Simulation summary

compound & space group & theory & result \\
\hline
CrNi2Pd6 & Fmmm & r2SCAN & calculated band gap 0.00 eV \\
Pd$_5$SnTe & P4/mmm & r2SCAN & interband ε2 (0.5 eV) 48; interband ε2 (0.75 eV) 45; interband ε2 (1 eV) 26; interband ε2 (1.25 eV) 23; interband ε2 (1.5 eV) 26; interband ε2 (2 eV) 15 \\
KCdAsF$_6$ & P312 & r2SCAN & energy above hull 152 meV/atom; cohesive energy 3.51 eV/atom; density 3.57 g/cm³ \\
YMgPdPt & F-43m & r2SCAN & mean Bader basin volume (Y) 13.8 Å³; mean Bader basin volume (Mg) 6.1 Å³; mean Bader basin volume (Pd) 24.9 Å³; mean Bader basin volume (Pt) 30.2 Å³ \\
Ti$_4$AgGaC$_2$ & P6$_3$/mmc & r2SCAN & log moment slope with log volume 2.81; hydrostatic bulk modulus 140 GPa \\
Ag$_2$Au$_3$Zn$_4$ & C2/m & r2SCAN & elastic constant (C44) 24.0 GPa; elastic constant (C55) 22.3 GPa; elastic constant (C66) 38.9 GPa; elastic constant (C15) 21.8 GPa; elastic constant (C25) -27.6 GPa; elastic constant (C35) 1.5 GPa \\
Hf$_2$Fe$_2$RhIrAl$_2$ & P-4m2 & r2SCAN & nearest neighbours (Fe–Al) 2.65 Å; nearest neighbours (Hf–Fe) 2.65 Å; nearest neighbours (Hf–Rh) 2.65 Å; nearest neighbours (Ir–Al) 2.65 Å \\
LaIr$_2$P & P6$_2$22 & r2SCAN & states at the Fermi level 0.25 per eV per atom \\